First-principles data

ZrHfSe<sub>10</sub> [Amm2, #38] / revTPSS (remark: doubtful: it includes the strain energy of another functional's geometry) / ΔH<sub>mix</sub> relative to ZrSe<sub>5</sub> (Cmcm) and HfSe<sub>5</sub> (Cmcm) 0.106 meV atom⁻¹